According to r²SCAN, interstitial chlorine in amorphous indium gallium zinc oxide (In:Ga:Zn = 2:1:1) (charge -1, as a chloride ion, with Cl bonded to Zn at 2.53 Å, Ga at 2.58 Å, In at 2.68 Å) (remark: a learned potential made the glass) has a highest harmonic wavenumber of the defect's atoms, with the host held of 249 cm-1 and a Bader charge of that Cl of -0.69 e.
At the r2SCAN on rescaled PBEsol geometries level, a free-standing (111) slab, 1.2 nm thick, of Co (Fm-3m, No. 225) (6 atomic layers) shows a largest atomic magnetic moment of 1.91 μB, a lowest atomic magnetic moment (negative if opposed to the largest) of 1.88 μB and a net sum of the atomic magnetic moments (per 6-atom cell) of 11.34 μB.
According to a mean-field microkinetic model on r2SCAN+rVV10//rev-vdW-DF2 (worse than guessing on published processes), Rh-on-Rh(111) thermal ALD (dose order: Rh(COD)(acac), HI, H2) (doses: 10 Pa for 2 s then 100 Pa for 10 s then 100 Pa for 10 s, with 5 s purges, acac: acetylacetonate, cod: 1,5-cyclooctadiene) (remark: this model missed its lab check; the model has no sink for the precursor's carbon, so any that stays limits growth; the slab's lower magnetic state isn't used) has a lowest temperature of the ALD window (scanned from 50 to 400 °C) of 300 °C.
According to RPBE, the CsCl-type RuAl(110) / 11 atomic planes of Ta-terminated rock-salt TaN(111) / CsCl-type RuAl(110) junction (listed from the bottom up, matched at 8:12:8 surface cells, strained by up to 3%, each crystal's close-packed rows turned from the last one's by 7° then 7°) (remark: the same calculation in r2SCAN missed its lab check; an idealized interface; a layer is distorted or partly rebuilt) has a work of adhesion (between the TaN and the upper RuAl) of 4.47 J/m².
At the r2SCAN+rVV10 on rescaled PBEsol geometries level, H atom adsorption on the (0001) surface of Ru (P6_3/mmc, No. 194) (unreconstructed, with the B step (close-packed, with a triangular microfacet), on the vicinal (01-19) surface with terraces 10.5 Å wide on average, between A and B steps in turn, one H per 8.1 Å of step, with H in the terrace's middle, in an hcp hollow, bonded to 3 Ru of the terrace) (remark: not checked against measurements) shows an energy relative to its best terrace site of 0.09 eV.
According to transition-state theory on rev-vdW-DF2//r2SCAN+rVV10, the reaction Ta(NMe2)5 → Ta(NMe2)4* + NMe2* (Ta(NMe2)5 = pentakis(dimethylamido)tantalum) at a full inhibitor layer of aniline (bound by aniline → C6H6N* + ½ H2; 2.0 per nm²), less one molecule per cell, on clean tungsten (110) surface (1.48 nm² cell, gas at 10 Pa) (remark: not checked against measurements; a lower path may exist; a product has no bond to the surface, and might desorb; with estimated vibrations) has a log10 of the reverse rate constant in s⁻¹ (250 °C) of 3.3.
According to harmonic transition-state theory on optB88-vdW//rev-vdW-DF2, the splitting of SiH3SiH2* into SiH3* and SiH2* on the CoSi2(111) surface with silicon as the outermost layer (remark: the same calculation in rev-vdW-DF2 missed its lab check on barriers; a bond is so stretched that an adsorbate may be little more than its pieces; no saddle was found on the path) has a log10 of the forward rate constant in s⁻¹ (200 °C) of 12.9, a log10 of the forward rate constant in s⁻¹ (300 °C) of 13.0 and a log10 of the forward rate constant in s⁻¹ (400 °C) of 13.1.
According to r2SCAN-D4//ωB97X-D3(BJ), the product complex of the gas-phase silylation Ir(C2H4)2Cp + SiH4 → Ir(C2H4)2(SiH3) + CpH (singlet) (remark: not checked against measurements) has an enthalpy at 298 K relative to the separated reactants of -23.2 kJ/mol.
According to HSE06-D3(BJ)//r2SCAN+rVV10, the reaction O-[C3H9Si]* + GaMe3 → O-GaMe2* + [C3H9Si]Me (GaMe3 = trimethylgallium) at a full inhibitor layer of (dimethylamino)trimethylsilane (bound by SiMe3(NMe2) + H* → SiC3H9* + C2H7N; 2.7 per nm²), less one molecule per cell, on amorphous Al2O3 with 7.2 OH per nm² (1.11 nm² cell) (remark: not checked against measurements; one patch of a glass that a learned potential made; the slab has a lower form) has a reaction energy (from the separated reactants to the adsorbed products) of 0.00 eV and a reaction energy (from the separated reactants to the separated products) of 0.61 eV.
At the r2SCAN-D4//ωB97X-D3(BJ) level, dissociative ionization of gaseous ZrF2(OH) into ZrF(OH) + F⁺ + 2 e⁻ by electron impact (remark: not checked against measurements; a ground state's spin is unsure) shows a thermochemical threshold energy at 0 K of 24.45 eV.
At the RPBE ΔSCF on r2SCAN+rVV10 geometries level, an O atom (bonded to S, and to Ir of the surface; one of 2 alike) of intact adsorbed SO2 on 0.25 ML O(fcc)/Ir(111)-(2×2) (coverage 0.98 per nm²) (remark: not checked against measurements; a bond of the surface opens) shows a core-level O 1s binding-energy shift (relative to O bonded to S in gaseous SO2, after adding the adsorbate-free surface's work function) of -3.80 eV.
According to CCSD(T)//ωB97X-D3(BJ), the gas-phase ion-pair formation e⁻ + GeH2(OMe) → GeH(OMe)⁺ + H⁻ + e⁻ (remark: not checked against measurements) has a thermochemical threshold energy at 0 K of 9.85 eV.
At the r²SCAN level, the Cl_O–V_O pair in monoclinic ZrO2 (P2_1/c, No. 14) (charge +3, on the O site with 3 Zr at 2.05 to 2.16 Å) (remark: such values missed their lab check) shows an initial-state O 1s binding-energy shift from the perfect crystal (one atom 4.2 Å from the defect's centre) of 0.74 eV and an initial-state O 1s binding-energy shift from the perfect crystal (one atom 4.8 Å from the defect's centre) of 0.78 eV.
According to rev-vdW-DF2//r2SCAN+rVV10, the reaction TaCl5 → TaCl4* + Cl* (dissociative adsorption) on bare Mo(110) (1.12 nm² cell) (remark: not checked against measurements) has an adsorption energy before reaction (negative if bound) of -4.31 eV and a reaction energy (from the separated reactants to the product, at the best site found) of -5.06 eV.
At the r2SCAN with half a core hole level, an O atom (of a hydroxyl; neighbours Zn at 1.89 Å (which has 4 O), Zn at 1.93 Å (4 O); H at 0.977 Å; 0.98 Å from the defect) at interstitial H (charge +1; as a hydroxyl; nearest metals Zn at 2.4 Å, Zn at 2.5 Å, Zn at 2.6 Å, In at 2.8 Å and In at 3.6 Å) in amorphous In-Ga-Zn oxide (In:Ga:Zn = 4:2:3) (1 eV broadening, energy scale calibrated to ZnO's measured peak) (remark: such values missed their lab check; a learned potential made the glass; includes a lasting rearrangement of the glass) shows an onset of the O K-edge absorption (where the cross-section reaches 0.25 Mb) of 533.79 eV, a centroid of the O K-edge absorption (over 528 to 548 eV) of 540.26 eV, a peak energy of the O K-edge absorption (1st of 2 peaks) of 538.7 eV and a peak energy of the O K-edge absorption (2nd of 2 peaks) of 544.1 eV.
At the ωB97M-V//ωB97X-D3(BJ) level, the reaction SeCl⁺(g) → Se(g) + Cl⁺(g) (remark: not checked against measurements) shows a dissociation energy at 0 K of 6.38 eV.
At the HSE06 level, Mg_i in zinc-blende AlSb (remark: a lower state may be missing; the guest may have taken a host atom's site; spin-orbit coupling matters here, and is left out; this method missed its lab check) shows a transition level above valence band (+2/0) of 0.91 eV and a transition level below conduction band (+2/0) of 0.85 eV.
According to ωB97M-V//ωB97X-D3(BJ), the gas-phase dissociation Ir(CO)2(NO) → Ir(CO)(NO) + CO (remark: not checked against measurements) has a bond dissociation energy at 0 K of 1.62 eV.
According to B2GP-PLYP-D3(BJ)//ωB97X-D3(BJ), the gas-phase dissociative ionization e⁻ + ZnMe2(OMe2) → ZnMe(OMe2) + CH3⁺ + 2 e⁻ (remark: not checked against measurements) has a thermochemical threshold energy at 0 K of 12.91 eV.
At the r2SCAN+rVV10 level, Ti adatom on a free-standing 1H-MoSe2 monolayer containing a single top-layer Se vacancy (remark: this method missed its lab check) shows a binding energy (at its deepest site, against the free atom, positive if bound) of 5.20 eV, an energy relative to the free atom (at the transition state for passing through) of -1.55 eV, an energy relative to bulk Ti (at its deepest site) of -0.33 eV, an energy relative to bulk Ti (at the transition state for passing through) of 3.33 eV, an energy relative to an adatom on the pristine sheet (at its deepest site) of -3.22 eV and an energy relative to an adatom on the pristine sheet (at the transition state for passing through) of 0.43 eV.
At the harmonic transition-state theory on r2SCAN+rVV10//rev-vdW-DF2 level, dissociation of adsorbed C2H2 into 2 adsorbed CH on the Al/Sc-terminated Al3Sc(111) surface (remark: the same calculation in rev-vdW-DF2 missed its lab check on barriers) shows a log10 of the forward rate constant in s⁻¹ (200 °C) of 2.6, a log10 of the forward rate constant in s⁻¹ (300 °C) of 4.5, a log10 of the forward rate constant in s⁻¹ (400 °C) of 5.8, a log10 of the backward rate constant in s⁻¹ (300 °C, per site at unit coverages) of 5.5 and a log10 of the reaction probability per collision from the gas (300 °C) of 0.0.
According to ωB97X-D3(BJ), gaseous In(C5Me5)⁻ (doublet, anion of: (pentamethylcyclopentadienyl)indium) (remark: the ion is at best metastable) has a Hirshfeld charge on the In atom of -0.22 e, a Hirshfeld charge on the pentamethylcyclopentadienyl ligand of -0.78 e, a Hirshfeld spin population on the In atom of 0.80 and a Hirshfeld spin population on the pentamethylcyclopentadienyl ligand of 0.19.
At the LAK on r2SCAN geometries level, a Zn atom (bonded to 4 O; 3.00 Å from the defect) at interstitial H (charge -1; as H on metal; nearest metals Zn at 1.7 Å, Zn at 1.9 Å, Zn at 2.3 Å, Zn at 2.8 Å and Zn at 3.0 Å) in amorphous Ga-Zn oxide (Ga:Zn = 1:1) (remark: such values missed their lab check; a learned potential made the glass; usually not the lowest form at this charge; includes a lasting rearrangement of the glass; the sign means little, as η is near 1) shows a quadrupole coupling C_Q of ⁶⁷Zn of -21.6 MHz.
According to CCSD(T)//ωB97X-D3(BJ), electron-impact polar dissociation of IrBr gas to Br⁻ + Ir⁺ (remark: not checked against measurements; a ground state's spin is unsure) has a thermochemical threshold energy at 0 K of 8.40 eV.